According to r2SCAN meta-GGA, CeNiGa<sub>2</sub> (Cmmm) has a V/N of 19 Å³/atom.
At the r2SCAN meta-GGA level, MnPdZn (I4mm) shows a V/N of 14 Å³/atom.
At the r2SCAN meta-GGA level, Li<sub>3</sub>Mn<sub>2</sub>NiAs<sub>3</sub> (P4/nmm) shows a V/N of 16 Å³/atom.
At the r2SCAN meta-GGA level, Na<sub>3</sub>V<sub>2</sub>O<sub>5</sub> (P-1) shows a largest local moment of 1.15 Bohr magnetons, a J<sub>s</sub> of 0.33 T, a magnitude of the spin polarization at the Fermi level of 100 % and an energy by which FM order is favored over the best competing order of 3 meV per magnetic atom.